First-principles data

## MoV2S6 (#12), nanosheet, number of layers: 1
PBEsol+DMFT results
largest long-lived d-shell local moment in the paramagnetic state: 0.194 μ_B
largest instantaneous d-shell magnetic moment: 1.779 μ_B
quasiparticle mass enhancement factor m*/mb: 1.214

## Ag5Pt7 (#10), (100) face, 11.9 Å thick layer
GGA-PBEsol results
workfunction: 5.31 eV

## Ti8C2N3 (#12), (110) face, 5.1 Å thick layer
r²SCAN results
specific surface energy: 2.55 J m⁻²

## rutile SnO2 (P42/mnm), (101) surface, 13.3 Å film
GGA-PBEsol results
EA: 6.53 eV
measured: SnO2 (P42/mnm): electron affinity = 4.8 eV

## Ga6PSb5 (#156), neutral Sb_i defect, 36 atoms per supercell
r²SCAN results
computed maximum gap around the Fermi energy: 0.238 eV
computed HOMO-LUMO gap: 0.000 eV

## ReW2TaSe8 (#25)
rVV10 results
magnetization M: 0.01 μ_B/atom

## C14 Os2Ce
GGA-PBEsol results
formation energy from the elements: -0.17 eV atom⁻¹

## Cd3PbS4 (#8)
PET-MAD-S 1.6 (machine-learned potential) results
K0: 35 GPa